First-principles data

HSE03 run on ScCoIr2B2 [Cccm], +1% biaxial strain in the (010) plane finished: density of states within about 0.4 eV of the Fermi level = 0.284 states/eV per atom, energy relative to the unstrained cell = 3.518 meV/atom, mean in-plane stress, positive in tension = 4.713 GPa
PET-OMat-S (machine-learned potential) run on BiOSe [I4/mmm] finished: lowest optical phonon at the zone centre (negative if imaginary) = 51.73 cm⁻¹
MACE-MPA-0 (machine-learned potential) run on HfIn₆Sc₄Ti [I4/mmm] finished: transverse speed of sound in a polycrystal = 2.483 km/s, elastic Debye temperature = 294.3 K
r2SCAN+D3(BJ) run on F₃H₂P [Cmcm], under an applied pressure of 0.5 GPa (remark: doubtful: it relaxed to a cell whose proportions differ from the given one's by over 8%) finished: lowest optical phonon at the zone centre (negative if imaginary) = -30.21 cm⁻¹
r2SCAN+SOC run on CN₃TaW₃ [Pmm2] finished: volume = 10.4 Å³/atom
HSE06 run on HfPdPtZn [F-43m] finished: calculated band gap = 0.00 eV
PBEsol run on As₂Ga₅P₂Sb [Imm2] finished: volume = 22.6 Å³/atom
PBEsol run on PtIr3 [Cmmm] finished: electron-phonon coupling constant λ = 0.460, electrons' mean free path at 300 K = 5.995 nm
r2SCAN run on CdLi₂S₂SiTe₂ [Fmm2] finished: calculated band gap = 1.17 eV
PBEsol run on CaGa₂PdSi [I4mm] finished: lowest optical phonon at the zone centre (negative if imaginary) = 117.4 cm⁻¹
r2SCAN+rVV10 run on FMgO₂Sb [P2₁/m], +2% axial strain in the [001] direction finished: lattice constant a = 4.651 Å, lattice constant b = 3.854 Å, lattice constant c = 7.333 Å, density = 4.980 g/cm³, mean distance to the nearest neighbour = 1.970 Å, shortest distance from Mg to its first shell of neighbours = 1.883 Å
PBEsol run on AlAs₃In₃P [R3m], +3% axial strain in the [1-100] direction (remark: without LO-TO splitting) finished: highest zone-center phonon = 352 cm-1